rev-vdW-DF2 gives the dissociation step *Ru(CH2CHCHCH2)(CO)3 → *Ru(CH2CHCHCH2)(CO)2 + *CO on H/Ru(0001) with 10.1 H atoms per nm² already on the surface (1.59 nm² cell) (remark: this method missed its lab check on clean surfaces' barriers; a ligand is bound by another atom than usual; the search may have missed a lower arrangement of the layer) an E_a from the adsorbed reactant of 0.40 eV. optB88-vdW//rev-vdW-DF2 gives the dissociation of adsorbed Al(CH3)3 into adsorbed Al(CH3)2 and adsorbed CH3 on Rh(211) bearing 1.7 acetylacetonate ligands per nm² (1.78 nm² cell, acac: acetylacetonate) (remark: the same calculation in rev-vdW-DF2 missed its lab check on clean surfaces' barriers; an adsorbed state may be short-lived; it may split as it lands; only an estimate, as no saddle converged) an E_a from the adsorbed reactant of 0.34 eV. r2SCAN+rVV10//rev-vdW-DF2 gives Hacac* → acac* + H* on the Ir(100) surface (Hacac: acetylacetone (enol), acac: acetylacetonate) (remark: the same calculation in rev-vdW-DF2 missed its lab check) an E_a from the adsorbed reactant of 0.91 eV and a transition-state level on the energy profile, with the gas-phase reactant as zero of -1.83 eV.